Within GGA-PBEsol, tetragonal Ag3 Ir1 Rh8 Zn12 in #139 is found to have a density of 10.88 g/cm³ and a states at Fermi level of 0.21 per eV per atom. Within r²SCAN, orthorhombic Fe4 Ni1 P1 in #63 is found to have a density of 7.41 g/cm³, an energy above competing phases of 110 meV/atom, a cohesive energy of 4.57 eV/atom and a states at Fermi level of 0.51 per eV per atom.